Computed values

| compound | space group | theory | remark | result |
|---|---|---|---|---|
| ZrMo$_2$O$_6$ | #58 | r²SCAN | - | atomic volume 11.4 Å³/atom |
| alpha-NaFeO2-type SrHfN2 | R-3m | r²SCAN | - | atomic volume 14.3 Å³/atom |
| Au$_2$(O$_2$)F$_6$ | #5 | r2SCAN+rVV10 | the magnetic order is undecided | total magnetic moment per atom 0.00 μ_B/atom |
| Co2Fe6V3O16(PO4) | C2 | r2SCAN+U | - | atomic volume 11.9 Å³/atom |
| ScRuN | #143 | r²SCAN | - | atomic volume 12.2 Å³/atom |
| Mg$_3$BiAs$_2$P | #8 | r2SCAN+rVV10 | - | formation enthalpy -0.54 eV per atom |
| FeCo3Rh4Si4 | Pm | r²SCAN | - | atomic volume 12.2 Å³/atom |
| MoSn$_3$As$_6$ | #12 | r2SCAN+rVV10 | - | total magnetic moment per atom 0.00 μ_B/atom |